DFT results

According to HSE06, a (100)-oriented surface of Y5PdTe4 in I4/m (film thickness 9.5 Å) has a work function Φ of 2.9 eV.